DFT results

crystal, symmetry, method, result
Cl6 Cs1 Ir1 Rb2, Pmmn, r2SCAN+rVV10, calculated least direct gap 2.38 eV; calculated band gap with spin-orbit coupling 2.15 eV
C2H10CeCl3O3, P-1, HSE06, calculated least direct gap 4.64 eV